Calculated properties

We ran r²SCAN+rVV10 on a C atom (bonded to 3 H and C) of intact adsorbed SiMe3(OEt) on amorphous SiO2 after drying, with 1.4 free OH/nm² and exposed, strained Si centers (adsorbed at an areal density of 0.69/nm²) (remark: one small patch, and a learned potential made the glass; the surface is metastable, as it has a lower form) and found that its C–H bond length is 1.09 Å, its d(C–C) is 1.50 Å and its Δz above the uppermost heavy atom of the adsorbate-free surface is 0.1 Å.